We ran r2SCAN ΔSCF on r2SCAN+rVV10 geometries on a surface W atom (bonded to 10 W, and to N of the adsorbate; 0.1 Å above the adsorbate-free surface's top heavy atom) beside intact adsorbed SiMe3(NHSiMe3) on uncovered (110) face of tungsten (adsorbed at an areal density of 0.88/nm²) (remark: its lab check passed, but had no case like this; at best metastable, as a reacted form is lower) and found that its tungsten 4f7/2 electron binding energy below the Fermi level after calibration against a single experimental peak is 31.32 eV, its ΔBE(W 4f7/2) vs. the substrate peak is -0.07 eV, its W 4f7/2 core-level shift excluding final-state screening, relative to the same line of the substrate is 0.13 eV and its final-state component of the W 4f7/2 CLS (referenced to the substrate line) is -0.20 eV.
We ran PBEsol ΔSCF on r2SCAN geometries on a W atom (bonded to 1 O at 2.12 Å and 8 W at 2.57 to 3.19 Å; in the electrode's outer plane) in a stack of monoclinic HfO2(010) between W(110) electrodes with 5.6 more O per nm² (remark: atoms' shifts narrowly missed their lab check; one small model of the interface) and found that its W 4f7/2 CEBE (zero at E_F, scale calibrated to one measured line) is 30.95 eV, its W 4f binding energy shift relative to the average peak position in the electrode interior is -0.19 eV, its initial-state ΔBE(W 4f) vs. mean line in the electrode interior is -0.08 eV and its total minus initial-state W 4f core-level shift, both referenced to the mean line inside the electrode is -0.11 eV.
When a W atom (bonded to 2 O at 2.17 to 2.18 Å and 7 W at 2.75 to 3.25 Å; in the electrode's outer plane that the polarization points towards) in a stack of orthorhombic Hf0.5Zr0.5O2 between W(001) electrodes is calculated with LAK ΔSCF on r2SCAN geometries (remark: atoms' shifts narrowly missed their lab check; one small model of the interface), the W 4f7/2 CEBE (zero at E_F, scale calibrated to one measured line) is 31.22 eV and the W 4f binding energy shift relative to the average peak position in the electrode interior is 0.21 eV.
When a surface W atom (bonded to 3 N; 0.3 Å below the surface's top heavy atom; one of 8 alike) of bare tetragonal W2N(001), of the β-Mo2N type is calculated with RPBE ΔSCF on r2SCAN+rVV10 geometries (remark: its lab check passed, but had no case like this; the surface is metastable, as it has a lower form; its calibration, in a metal, may not carry over), the tungsten 4f7/2 electron binding energy below the Fermi level after calibration against a single experimental peak is 31.91 eV.
When a W atom (bonded to 6 F, and to O of the surface) of intact adsorbed WF6 on a-Al2O3 with F coverage of 7.2 nm⁻² (adsorbed at an areal density of 0.90/nm²) is calculated with r2SCAN ΔSCF on r2SCAN+rVV10 geometries (remark: its lab check passed, but had no case like this; one small patch, and a learned potential made the glass; the surface is metastable, as it has a lower form; its calibration, in a metal, may not carry over; a bond of the surface opens; less sure, as electrons probably drifted into a level that the hole pulls down; functionals disagree widely; less sure for a transition metal in a compound), the tungsten 4f7/2 ionisation energy referred to the adsorbate-free surface's vacuum level after calibration against a single measured line is 44.62 eV.
When a W atom (in F4HOW; bonded to O and 4 F, and to O of the surface) of the adsorbed product of the step O-WF5* + H2O → O-WF4(OH)* + HF (earlier: WF6 binds at O-H and loses F as HF) on α-cristobalite SiO2 (101) with silanol number α_OH = 4.9 nm⁻² (single silanols) (adsorbed at an areal density of 0.61/nm²) is calculated with HSE06 ΔSCF on r2SCAN+rVV10 geometries (remark: its lab check passed, but had no case like this; its calibration, in a metal, may not carry over; the product may have lower forms; less sure, as electrons probably drifted into a level that the hole pulls down; functionals disagree widely; less sure for a transition metal in a compound), the tungsten 4f7/2 ionisation energy referred to the adsorbate-free surface's vacuum level after calibration against a single measured line is 44.10 eV.
We ran RPBE ΔSCF on r2SCAN+rVV10 geometries on a surface W atom (bonded to 3 C; level with the surface's top heavy atom; one of 12 alike) of bare WC(0001), ending in W (remark: its lab check passed, but had no case like this; the slab is probably too thin, so it may be 0.4 eV off; its calibration, in a metal, may not carry over) and found that its tungsten 4f7/2 electron binding energy below the Fermi level after calibration against a single experimental peak is 31.34 eV.
When a W atom (bonded to 6 F, and to Rh of the surface) of intact adsorbed WF6 on bare Rh(111) (coverage 1.01 per nm²) is calculated with PBEsol ΔSCF on r2SCAN+rVV10 geometries (remark: its lab check passed, but had no case like this; its calibration, in a metal, may not carry over; less sure for a transition metal in a compound), the tungsten 4f7/2 electron binding energy below the Fermi level after calibration against a single experimental peak is 34.07 eV.
When a W atom (in Cl5W; bonded to 5 Cl, and to 3 Ir of the surface) of reacted WCl6 (split into Cl5W (on Ir) and Cl (on Ir)) on uncovered (111) face of iridium (adsorbed at an areal density of 0.98/nm²) is calculated with PBEsol ΔSCF on r2SCAN+rVV10 geometries (remark: its lab check passed, but had no case like this; its calibration, in a metal, may not carry over; other products may be lower; less sure for a transition metal in a compound), the tungsten 4f7/2 electron binding energy below the Fermi level after calibration against a single experimental peak is 32.39 eV.
We ran PBEsol ΔSCF on r2SCAN+rVV10 geometries on a W atom (in C4O4W; bonded to 4 C, and to 4 Ru of the surface) of the adsorbed product of the step W(CO)5* → W(CO)4* + CO* (earlier: W(CO)6 dissociates at its bond to CO) on uncovered (0001) face of ruthenium (adsorbed at an areal density of 0.99/nm²) (remark: its lab check passed, but had no case like this; its calibration, in a metal, may not carry over; the product may have lower forms; less sure for a transition metal in a compound) and found that its tungsten 4f7/2 electron binding energy below the Fermi level after calibration against a single experimental peak is 30.92 eV.
When a W atom (bonded to 6 C, and to Si of the surface) of intact adsorbed W(CO)6 on clean C54-TiSi2(001) (adsorbed at an areal density of 0.64/nm²) is calculated with r2SCAN ΔSCF on r2SCAN+rVV10 geometries (remark: its lab check passed, but had no case like this; the thin slab distorts; the surface is metastable, as it has a lower form; its calibration, in a metal, may not carry over; at best metastable, as a reacted form is lower; less sure for a transition metal in a compound), the tungsten 4f7/2 electron binding energy below the Fermi level after calibration against a single experimental peak is 31.26 eV.
When a W atom (in F5W; bonded to 5 F, and to 2 O of the surface) of reacted WF6 (split into F5W (on Hf and O) and F (on Hf)) on bare (-111) surface of monoclinic HfO2 (adsorbed at an areal density of 0.76/nm²) is calculated with r2SCAN ΔSCF on r2SCAN+rVV10 geometries (remark: its lab check passed, but had no case like this; its calibration, in a metal, may not carry over; other products may be lower; less sure, as electrons probably drifted into a level that the hole pulls down; functionals disagree widely; less sure for a transition metal in a compound), the tungsten 4f7/2 ionisation energy referred to the adsorbate-free surface's vacuum level after calibration against a single measured line is 41.69 eV.